Compound	Case	Functional	Remark	Result
a-C₅₁H₄₉ (2.213 g/cc)	-	r2SCAN+rVV10	a learned potential made the glass	E 250.488 GPa; mean coordination number 3.738; bond length averaged over all bonds 1.495 Å; ΔEf 0.177 eV/atom; hydrostatic pressure 27.248 GPa
a-Ge₉As₁₆Te₂₉Se₄₆ (at.%)	-	r2SCAN with HSE06's shift	a learned potential made the glass; this method failed a lab check: Tauc gap, between like materials	calculated Eg (Tauc) 1.177 eV
a-(Y₂O₃)₀.₂₉₃(SiO₂)₀.₄₉₆(Al₂O₃)₀.₂₁₁	-	r2SCAN+rVV10	a learned potential made the glass	mean Born effective charge of aluminum 2.73 e; mean Born effective charge of oxygen -1.96 e; mean Born effective charge of silicon 3.19 e; mean Born effective charge of yttrium 3.66 e
a-Si₆₅N₃₀O₅ (at.%, 2.504 g/cc)	-	r2SCAN+rVV10	a learned potential made the glass	isochoric specific heat capacity from harmonic phonons at 500 K 0.902 kJ/(kg K); isochoric specific heat capacity from harmonic phonons at 600 K 0.947 kJ/(kg K)
a-Y₄₀O₆₀ (at.%)	B interstitial, site-to-site average	DFT-HSE06	this method failed its lab check; a learned potential made the glass; the carrier often lies away from the defect	(2+/3+) triple donor level above the valence band 4.15 eV; (2+/3+) triple donor level below the conduction band 1.05 eV; (1+/2+) double donor level above the valence band 3.68 eV; (1+/2+) double donor level below the conduction band 1.51 eV
amorphous Al66Mg34 oxide	-	r2SCAN with HSE06's shift	a learned potential made the glass	calculated Eg (Tauc) 5.078 eV; refractive index (633 nm) 1.648
a-Zr₃₃.₃₃O₆₆.₆₇ (at.%)	Ce on the Zr site, site-to-site average	DFT-HSE06	this method failed its lab check; a learned potential made the glass; the carrier often lies away from the defect	(0/1+) donor level above the valence band 0.81 eV; (0/1+) donor level below the conduction band 4.40 eV
a-Si₀.₇₈Al₀.₂₂O₀.₄₅₁N₀.₉₅₉	-	r2SCAN+rVV10	a learned potential made the glass	k_min(300 K) in the Cahill-Pohl model 1.5 W/(m K); κ_min (Cahill-Pohl, high-T limit) 2.2 W/(m K); longitudinal sound velocity 9.14 km/s; transverse sound velocity 5.25 km/s
amorphous Hf50Mg28Zr22 oxide	-	r2SCAN+rVV10	a learned potential made the glass	k_min(300 K) in the Cahill-Pohl model 0.99 W/(m K); κ_min (Cahill-Pohl, high-T limit) 1.1 W/(m K); longitudinal sound velocity 5.21 km/s; transverse sound velocity 2.72 km/s
a-(SiO₂)₀.₄₃₈(TiO₂)₀.₃₇₉(Nb₂O₅)₀.₁₈₃	-	DFT-r2SCAN	a learned potential made the glass	low-frequency dielectric constant 15.049
a-(HfO₂)₀.₆(WO₃)₀.₄	-	r2SCAN+rVV10	a learned potential made the glass; the cells have voids	isochoric specific heat capacity from harmonic phonons at 100 K 0.129 kJ/(kg K); isochoric specific heat capacity from harmonic phonons at 150 K 0.185 kJ/(kg K); isochoric specific heat capacity from harmonic phonons at 200 K 0.228 kJ/(kg K); isochoric specific heat capacity from harmonic phonons at 250 K 0.261 kJ/(kg K); isochoric specific heat capacity from harmonic phonons at room temperature 0.286 kJ/(kg K); isochoric specific heat capacity from harmonic phonons at 400 K 0.320 kJ/(kg K)
amorphous Si₃₈.₉O₂₇.₅N₃₃.₆	-	r2SCAN+rVV10	a learned potential made the glass	dielectric constant (electronic part) 3.30; εs 6.90